At the r2SCAN level, dilute strontium incorporated on the tungsten sublattice in delta-tungsten mononitride shows a solution energy E_sol at solute saturation of 1.78 eV and a misfit volume ΔV of 9.8 Å³ per solute atom.
At the r2SCAN level, a dilute Sn solute in alpha-Ta2C [P-3m1] (remark: it replaces Ta) shows a solution energy E_sol at solute saturation of 2.93 eV and a misfit volume ΔV of 2.6 Å³ per solute atom.